DFT results

- Ge2S3 (space group R-3), +2% uniaxial strain along [0001], other dimensions held: r²SCAN+rVV10 (remark: without LO-TO splitting) highest-frequency Γ mode without LO–TO splitting 315 cm-1
- ordered In1.5Al0.5S3 (space group Cm): PET-OMat-S+D3(BJ) (machine-learned potential) volume 22.1 Å3/atom
- Y3Au2Ga (space group P4/mmm): PET-MAD-S 1.6 (machine-learned potential) lowest zone-center optical phonon frequency (negative if imaginary) 44.95 cm-1
- CaAc2O4 (space group I4/mmm): PBEsol average electron effective mass 0.52 m₀
- ordered Sc0.25In0.25Ga0.5N (space group R-3m), +2.4% biaxial strain in the (0001) plane: HSE06 calculated minimum vertical band gap 2.645 eV
- GaAl3Bi4 (space group P-4m2), on the lattice of GaAl3Sb4: HSE06 calculated minimum vertical band gap 0.444 eV
- MgGePAs (space group I2_12_12_1): LDA formation enthalpy -0.27 eV/atom
- Ca2Cd3Se4Te (space group Cm), +1.5% uniaxial strain along [100]: HSE06 calculated bandgap energy 1.34 eV